Calculated properties

the monoclinic La<sub>6</sub>PS<sub>5</sub>(010) surface [C2/m, monoclinic] (18.6 Å thick film) was studied in HSE06 hybrid DFT, where its calculated bandgap energy equals 0.0 eV.
the tetragonal ordered W<sub>0.5</sub>Mo<sub>0.5</sub>Pt<sub>2</sub>(110) surface [P4/mmm, tetragonal] (3.9 Å thick film) was studied in HISS+SOC, where its calculated bandgap energy equals 0.0 eV.
Within HSE06 hybrid DFT, SrAuZn3 [I4mm] is found to have a calculated bandgap energy of 0.0 eV.
Within MS-PBEl, a thin film exposing the (110) face of MoWNb (~8 Å slab cut parallel to {10-10} of the hexagonal parent structure, with Co occupying the outermost W sites) is found to have a calculated bandgap energy of 0.0 eV.